compound; space group; functional; calculated density [g/cc]; cohesive energy per atom [eV/atom]; D(E_F) [per eV per atom]
PbSn intermetallic; Immm; r2SCAN+rVV10; 9.22; 3.19; 0.474